tetragonal ScCu4As2 [P42/mnm, tetragonal]
functional: PET-OMat-S (machine-learned potential)
compression modulus: 110 GPa